Calculated properties

LAK on r2SCAN geometries run on amorphous Ga2O3, O atom (bonded to 3 Ga; 2.77 Å from the defect) at an O vacancy holding one H (charge +1; as H on metal; the missing O was bonded to 3 Ga; nearest metals Ga at 2.0 Å, Ga at 2.0 Å, Ga at 2.2 Å, Ga at 3.1 Å and Ga at 3.3 Å) (remark: such values missed their lab check; a learned potential made the glass) finished: ¹⁷O quadrupole coupling constant (C_Q) = 5.22 MHz
HISS run on a regular Ge-O bond near the interface of GeO2 on Ge(001), 1.4 Å into the amorphous GeO2 from interface 1, total charge 0, reaction: among the atoms of Ge-O + H2O, a step that breaks Ge-O and O-H and forms Ge-O and O-H (remark: one path at one site in one model; not checked against measurements) finished: ΔE = E_final − E_initial = 0.27 eV
DFT (PBEsol) run on β-Si3N4(0001) with surface densities of 6.0 nm⁻² for NH2 and 6.0 nm⁻² for NH, band of the N-H stretch of weakly hydrogen-bonded NH bonded to Ru and Si (one mode per cell) at the reacting site after the step N-H* + RuCp2 → N-Ru(C5H5)* + CpH, in-plane cell area of 1.5 nm² (remark: not checked against measurements; the product may have lower forms; rough, from few k-points) finished: infrared intensity per cell, sum of the two in-plane polarizations = 260 km/mol
ωB97M-V//ωB97X-D3(BJ) run on Nb(N(CH3)2)5 + CH3OH → Nb(N(CH3)2)4(CH3O) + HN(CH3)2 (gas phase) finished: Eckart tunneling correction factor for the highest transition state at 100 °C = 1, Eckart tunneling correction factor for the highest transition state at 200 °C = 1, Eckart tunneling correction factor for the highest transition state at 300 °C = 1, Eckart tunneling correction factor for the highest transition state at 400 °C = 1
rev-vdW-DF2 run on pristine (10-10) face of AlN, ordered monolayer of the thiol C6H6S (R-SH → RS* + H*, R = phenyl, H* on a surface anion), 3.24 molecules/nm², 1 per cell finished: average number of molecule–surface bonds = 2 per molecule, mean bond length between adsorbate S and surface Al = 2.48 Å
r2SCAN with HSE06 band edges run on tantalum(V) nitride (Ta3N5) (Cmcm), Ce substituting for Ta, Wyckoff 4c, CN = 6 (N), d_avg = 2.08 Å, μi = μi(elemental phase) (remark: not checked against measurements) finished: midgap formation energy = 0.81 eV, lowest-formation-energy charge state at midgap = -1 e
r2SCAN with HSE06 band edges run on zinc-blende ZnS, Zr substituting for Zn finished: maximum stable charge state = 2 e, lowest stable charge state q = 0.00 e
LDA on r2SCAN+rVV10 geometries run on a free-standing (001) film of 7 cation layers cut from polar orthorhombic (Pca21) ZrO2, polar axis c, bare, faces named by its polarization as cut (remark: not checked against measurements; the film left that phase as it relaxed, and what it became depends on the search) finished: vacuum level offset ΔE_vac (positive polar face minus negative polar face) = 0.02 eV
r2SCAN with half a core hole run on amorphous In-Ga-Zn oxide (In:Ga:Zn = 2:3:1), O atom (neighbours Ga at 1.84 Å (which has 5 O), Ga at 1.86 Å (5 O), Zn at 1.94 Å (5 O)), defect-free, quenched sample 1, 1 eV broadening, energy scale calibrated to ZnO's measured peak (remark: such values missed their lab check; a learned potential made the glass) finished: onset energy of the oxygen K-edge NEXAFS spectrum at the 0.25 Mb level = 532.74 eV, O K-edge absorption centroid position in the 528–548 eV window = 539.39 eV, O K-edge XAS peak position (1st of 3 peaks) = 535.1 eV, E_peak (O K-edge XAS, 2nd of 3 peaks) = 540.8 eV, O K-edge XAS peak energy E_peak (3rd of 3) = 543.5 eV
RPBE//rev-vdW-DF2 run on surface reaction WOF4_ad → WF4_ad + O_ad on Si-terminated WSi2(112) (tetragonal phase) in the presence of 6.4 coadsorbed Cl per nm², in-plane cell area 1.24 nm² (remark: the layer has a lower arrangement that the search missed; the saddle has no imaginary mode on a rigid slab; the surface itself rearranges; may include a further rebuilding of the surface) finished: apparent activation energy relative to the gas-phase reactant = 3.21 eV
r2SCAN on HSE06 geometries run on diamond (carbon), complex formed by As on a lattice site and N on a lattice site, charge +1, spin 1/2, about Cs symmetry, nucleus: C with 3 C at 1.48 to 1.49 Å, with the most spin finished: net spin within the atom's Voronoi cell = 0.605 electrons
DFT (r2SCAN) run on interstitially incorporated Rh in amorphous In2O3, charge state +3, averaged over the lowest-energy site in each cell (remark: this method missed its lab check; a learned potential made the glass; charge or spin leaves the guest in some cells) finished: dNN of Rh = 1.94 Å
DFT (r2SCAN) run on zinc-blende InP (F-43m), N on P's site next to P on In's site, charge 0, C3v symmetry, atom: the defect's P, with 3 P as neighbours (remark: further local modes may be missing) finished: on-site force constant along the stiffest axis (all other atoms fixed) = 9.34 eV/Å², second-largest eigenvalue of the single-atom Hessian (all other atoms frozen) = 9.31 eV/Å², on-site force constant along the softest direction (all other atoms fixed) = 7.44 eV/Å²
DFT (r2SCAN) run on wurtzite ZnS with 4.17% Cd on the cation sublattice, stress-free, Zn46Cd2S48 SQS supercell, one configuration (remark: not checked against measurements) finished: square of the thickness-mode electromechanical coupling factor kt = 0.3 %
PBE0-D3(BJ)//ωB97X-D3(BJ) run on formation of PtH(SH)Cl2(CO)2 from PtCl2(CO)2 and H2S by gas-phase oxidative addition (remark: the same calculation in ωB97M-V missed its lab check on transition metals' reaction enthalpies) finished: ΔH of reaction at 298 K = 106.3 kJ mol⁻¹
RPBE//rev-vdW-DF2 run on the reaction CH3CH2CH2* → CH3CHCH2* + H* on Al-terminated Ni2Al3(10-11) (remark: not checked against measurements) finished: reaction energy at infinite separation of the adsorbed species = -0.07 eV
DD-RSH-CAM run on indium gallium zinc oxide (ZnInGaO4) (R3m), Co interstitial defect (remark: this charge state isn't settled) finished: r_min(Co–O), charge state q = +2 = 2.04 Å
DFT (r2SCAN) run on boron nitride (BN) (F-43m), (1 1 0) slab, 19.1 Å slab, cleavage between layers 1.28 Å apart, B and N both outermost on each side, reconstruction in a 2.55 Å by 7.22 Å cell, for the B at depth 0.59 Å from the outermost atom finished: partial charge from Bader analysis = 2.25 e, closest B-N contact = 1.457 Å
HSE06 on r2SCAN geometries run on amorphous Ga-Zn oxide (Ga:Zn = 2:1), O atom (bonded to 3 Ga; 2.62 Å from the defect) at an O vacancy holding one H (charge -1; as H on metal; the missing O was bonded to 2 Ga and 1 Zn; nearest metals Ga at 1.6 Å, Zn at 1.8 Å, Ga at 3.1 Å, Zn at 3.4 Å and Ga at 3.5 Å) (remark: such values missed their lab check; a learned potential made the glass; metals trap two of the electrons) finished: ¹⁷O quadrupole coupling constant (C_Q) = 4.79 MHz
harmonic transition-state theory on optB88-vdW//rev-vdW-DF2 run on reaction Al(CH3CH(CH2)CH3)3Cl* + Cu* → Al(CH3CH(CH2)CH3)2Cl* + Cu(CH3CH(CH2)CH3)* on Al/Cu-terminated θ-CuAl2(101) (remark: the same calculation in rev-vdW-DF2 missed its lab check on barriers; only an estimate, as no saddle converged) finished: log10 of the forward rate constant in site⁻¹ s⁻¹ at 200 °C and unit coverages = 6.7, log10 of the forward rate constant in site⁻¹ s⁻¹ at 300 °C and unit coverages = 7.9, log10 of the forward rate constant in site⁻¹ s⁻¹ at 400 °C and unit coverages = 8.7
RPBE//rev-vdW-DF2 run on loss of one H atom from adsorbed H2O to the Ir(211) surface, leaving OH* and H*, at an oxygen precoverage of 9.1 atoms per nm², in-plane cell area 1.09 nm² (remark: the layer has a lower arrangement that the search missed; the search may have missed a lower arrangement of the layer) finished: activation energy (Ea) relative to the adsorbed reactant state = 1.44 eV, apparent activation energy relative to the gas-phase reactant = 1.14 eV, ETS(covered) − ETS(clean), both relative to the gas phase = 0.78 eV
binary-encounter-Bethe (BEB) theory on G0W0 levels//ωB97X-D3(BJ) run on gaseous AsBr, name: arsenic monobromide (remark: this method missed its lab check) finished: maximum total electron-impact ionization cross section = 8.68 Å²
r2SCAN on r2SCAN+rVV10 geometries run on hydroxylated α-Al2O3(1-102) surface with 4.1 terminal and 4.1 bridging OH groups per nm², surface Al atom (bonded to 5 O, and to O of the adsorbate; 1.6 Å below the adsorbate-free surface's top heavy atom) beside intact adsorbed acetylacetone (enol), adsorbed at an areal density of 0.82/nm² (remark: at best metastable, as a reacted form is lower) finished: ground-state Bader charge of Al = 2.52 e, Bader charge of Al with the core hole (hole charge included) = 2.98 e
LAK on r2SCAN geometries run on amorphous InZnO_x (In/Zn = 1/5), In atom (with a share of the trapped electrons; neighbours O at 2.13, 2.29 and 2.35 Å; nearest metal Zn at 2.95 Å; 1.5 Å from the defect) at an O vacancy (charge 0; the missing O was bonded to 2 In and 2 Zn; nearest metals In at 1.5 Å, Zn at 2.0 Å, In at 2.5 Å, Zn at 2.5 Å and Zn at 3.3 Å) (remark: such values missed their lab check, which had only other elements; a learned potential made the glass; includes a lasting rearrangement of the glass) finished: ¹¹⁵In nuclear quadrupole coupling constant (C_Q) = -354 MHz, asymmetry parameter η of the electric field gradient tensor = 0.39
HISS run on Al vacancy in the interfacial region of pseudomorphic Al0.5Ga0.5N on GaN(0001), in Al0.5Ga0.5N, 3.5 Å from interface 2 (GaN (000-1), N face, against Al0.5Ga0.5N), 4 N neighbours (remark: one site in one model; the defect moves or rebonds away from this site; a broken-symmetry spin state; the same calculation in HSE06 missed its lab check) finished: effective electron correlation energy, U_eff, of the defect in charge state +1 = 0.96 eV
r2SCAN-D4//ωB97X-D3(BJ) run on intermediate of the gas-phase oxidative addition Ir(Me-amd)(CO) + CH4 → IrH(Me-amd)(CH3)(CO), singlet, with both the old and the new bonds; Me-amd: N,N'-dimethylacetamidinate (remark: not checked against measurements) finished: ΔH_298 with respect to the isolated reactants = -72.9 kJ mol⁻¹
optB88-vdW//rev-vdW-DF2 run on reaction Pt(MeCp)(CH3)3(g) + (CH3)3CNH2(g) → Pt(s) + CH3C(CH2)NH2(g) + 5 C2H4(g) (remark: this method missed its lab check, putting depositions too far uphill) finished: reaction energy (electronic) = 2.45 eV, reaction Gibbs energy at 200 °C with all gaseous species at partial pressures of 1 bar = -0.81 eV, reaction Gibbs energy at 300 °C with all gaseous species at partial pressures of 1 bar = -1.42 eV, reaction Gibbs energy at 400 °C with all gaseous species at partial pressures of 1 bar = -2.02 eV
rev-vdW-DF2 run on Rh(Me-amd)(CO)2 adsorbed on Rh(111) precovered with 7.6 CO per nm², 1.57 nm² cell, Me-amd: N,N'-dimethylacetamidinate (remark: this method missed its lab check on clean surfaces; a ligand is bound by another atom than usual) finished: weakening of adsorption relative to the clean surface (positive if weaker) = 0.93 eV
LAK on r2SCAN geometries run on In-Ga-Zn oxide (amorphous, 1:3:2 metal atomic ratio), Zn atom (neighbours O at 1.91, 2.01 and 2.05 Å; H at 1.64 Å; nearest metal Ga at 3.00 Å; 1.64 Å from the defect) at an O vacancy with one H 2.1 Å away (charge -1; as H on metal; the missing O was bonded to 1 In, 1 Ga and 1 Zn; the metals nearest to the vacant site are Zn at 1.5 Å, Ga at 1.6 Å, In at 2.4 Å, Ga at 3.1 Å and Zn at 3.3 Å) (remark: such values missed their lab check; a learned potential made the glass; the structure isn't a minimum in HSE06; metals trap two of the electrons, and in HSE06 such forms are almost never as stable as charge +1) finished: QCC C_Q for Zn-67 = -23.5 MHz, asymmetry parameter η of the electric field gradient tensor = 0.69
DFT (r2SCAN) run on cubic indium oxide, complex formed by Zn substituting for In and a H interstitial defect, on In bonded to 6 O at 2.19 Å on average, magnetization 1 μB per cell at charge +1 and 0 μB per cell at charge 0, not the lowest-energy form at charge 0 (remark: such values missed their lab check) finished: effective phonon energy ħΩ in charge state +1, along the +1/0 configuration coordinate = 32 meV, Franck–Condon relaxation energy in charge state 0 after a vertical transition from charge state +1 = 0.49 eV, HR factor, q = 0, starting at the q = +1 geometry = 10, effective phonon energy ħΩ in charge state 0, along the +1/0 configuration coordinate = 37 meV, emission linewidth at 0 K for electron capture by the +1 charge state = 0.39 eV
hybrid DFT (HSE06) run on MgSe2Zn (P-4m2), N interstitial defect, chemically ordered alloy (remark: a lower state may be missing; this method missed its lab check) finished: maximum stable charge state = 1 e, lowest stable charge state q = -1 e
HSE06 on r2SCAN geometries run on In-Ga-Zn oxide (amorphous, 4:1:1 metal atomic ratio), O atom (bonded to 3 In; 3.80 Å from the defect) at an O vacancy (charge 0; the missing O was bonded to 4 In; nearest metals In at 1.8 Å, In at 2.0 Å, In at 2.4 Å, In at 2.7 Å and In at 3.6 Å) (remark: such values missed their lab check; a learned potential made the glass; it may ionize in a larger cell) finished: ¹⁷O quadrupole coupling constant (C_Q) = 6.07 MHz